Calculated properties

An O atom (bonded to 1 In, 1 Ga and 2 Zn; 3.51 Å from the defect) at interstitial H (charge +1; as a hydroxyl; nearest metals In at 2.6 Å, In at 2.6 Å, Ga at 2.8 Å, Zn at 3.1 Å and In at 3.1 Å) in amorphous InGaZnO4 of low density (5.53 g/cm³) was studied in HSE06 on r2SCAN geometries (remark: such values missed their lab check; a learned potential made the glass; includes a lasting rearrangement of the glass), where its nuclear quadrupole coupling constant C_Q of ¹⁷O equals 3.29 MHz. Within CCSD(T)//ωB97X-D3(BJ), dissociative electron ionisation of an isolated MnOCl2 molecule giving neutral MnCl2, O⁺ and 2 outgoing electrons (remark: not checked against measurements; a large triples correction; spin-contaminated) is found to have a thermochemical threshold at 0 K of 15.89 eV. the gas-phase reaction Ru(Me-amd)3 → Ru(Me-amd)2 + Me-amd (Me-amd: N,N'-dimethylacetamidinato) was studied in PBE0-D3(BJ) (remark: not checked against measurements), where its enthalpy of bond dissociation at 298 K equals 268.0 kJ mol⁻¹ and its ΔS_rxn at 298 K and 1 bar equals 206 J/(mol K). Within DD-PBE0 on HSE06 geometries, the carbon–vacancy pair (C_{Si}–V_{Si}) in diamond cubic silicon (space group Fd-3m) (charge +1, spin 1/2, about C3v symmetry, nucleus: Si with 4 Si at 2.35 to 2.41 Å, 3.75 Å from the atom with the most spin, mean of 6 alike) (remark: sensitive to the k-mesh) is found to have a local spin population from Voronoi analysis of 0.011 electrons. Within rev-vdW-DF2, SiF4 on H-precovered Ru(0001) at one monolayer, H in fcc hollows (undissociated, 0.99 molecules/nm²) (remark: not checked against measurements) is found to have an energy of adsorption, negative when adsorption is favorable of -0.20 eV. an interstitially incorporated O2 molecule in amorphous indium-zinc oxide (In:Zn molar ratio of 1:3) (charge -1, as a superoxide ion, with O bonded to Zn at 2.24 Å, Zn at 2.42 Å, and O bonded to Zn at 2.02 Å, Zn at 2.43 Å) was studied in r2SCAN (remark: a learned potential made the glass), where its d(O–O) equals 1.334 Å, its highest harmonic vibrational frequency of the defect atoms (host fixed) equals 1128 cm-1 and its average Bader charge of those O atoms equals -0.41 e. One H2O molecule in amorphous ZrO2 (at one cell's lowest site, centred 2.1 Å from the nearest atom of the undisturbed glass, closest contact H to O 1.40 Å, at rest) was studied in r2SCAN+rVV10 (remark: a learned potential made the glass; for the intact gas, which may also react with the glass), where its sum of the net Bader charges of the molecule's atoms equals -0.03 e, its r_max (longest bond in the molecule) equals 1.037 Å, its maximum displacement d_max of any glass atom equals 0.31 Å and its distortion energy of the glass matrix equals 0.80 eV. the gas-phase dissociative electron attachment e⁻ + Hf(CF3)(OMe)3 → Hf(OMe)3⁻ + CF3 was studied in ωB97M-V//ωB97X-D3(BJ) (remark: not checked against measurements), where its thermochemical threshold at 0 K equals 3.30 eV.